Computed values

Compound, Case, Method, Result
gaseous MoCl4(PMe3)2⁻, "quartet, anion of: tetrachlorobis(trimethylphosphine)molybdenum", ωB97X-D3(BJ), shortest Mo–Cl bond length (central atom to ligand) 2.424 Å; longest centre–ligand distance r_max(Mo–Cl) 2.437 Å; centre-to-ligand Mo–P distance 2.497 Å; Cl-Mo-Cl bond angle (min.) 90 °; ∠(Cl–Mo–Cl)_max 178 °; minimum Cl-Mo-P angle 85 °
gaseous MoCl4(PMe3)2, -, PBE0-D3(BJ), shortest Mo–Cl bond distance between the central atom and a ligand 2.336 Å; maximum Mo-Cl distance between the central atom and its ligands 2.349 Å; d_Mo-P (central atom-ligand bond) 2.542 Å; IAO atomic charge at the Mo center 0.98 e; net atomic charge of the central molybdenum atom by Bader partitioning 1.78 e
gaseous MoCl4(NH2), -, PBE0-D3(BJ), shortest Mo–Cl bond distance between the central atom and a ligand 2.244 Å; maximum Mo-Cl distance between the central atom and its ligands 2.305 Å; d_Mo-N (central atom-ligand bond) 1.869 Å; IAO atomic charge at the Mo center 1.30 e; net atomic charge of the central molybdenum atom by Bader partitioning 2.17 e
gaseous MoCl5⁺, "singlet, cation of: molybdenum pentachloride", ωB97X-D3(BJ), shortest Mo–Cl bond length (central atom to ligand) 2.174 Å; longest centre–ligand distance r_max(Mo–Cl) 2.219 Å; Cl-Mo-Cl bond angle (min.) 90 °; ∠(Cl–Mo–Cl)_max 180 °
gaseous MoCl5(SMe2)⁻, "triplet, anion of: pentachloro(dimethyl sulfide)molybdenum", ωB97X-D3(BJ), shortest Mo–Cl bond length (central atom to ligand) 2.286 Å; longest centre–ligand distance r_max(Mo–Cl) 2.398 Å; R_Mo–S 2.601 Å; Cl-Mo-Cl bond angle (min.) 87 °; ∠(Cl–Mo–Cl)_max 174 °; minimum Cl-Mo-S angle 80 °
gaseous MoCl5(SMe), -, PBE0-D3(BJ), shortest Mo–Cl bond distance between the central atom and a ligand 2.277 Å; maximum Mo-Cl distance between the central atom and its ligands 2.314 Å; d_Mo-S (central atom-ligand bond) 2.332 Å; IAO atomic charge at the Mo center 1.18 e; net atomic charge of the central molybdenum atom by Bader partitioning 2.17 e
gaseous MoCl4(PMe3), name: tetrachloro(trimethylphosphine)molybdenum, ωB97X-D3(BJ), shortest Mo–Cl bond length (central atom to ligand) 2.261 Å; longest centre–ligand distance r_max(Mo–Cl) 2.311 Å; R_Mo–P 2.503 Å; Cl-Mo-Cl bond angle (min.) 97 °; ∠(Cl–Mo–Cl)_max 119 °; minimum Cl-Mo-P angle 83 °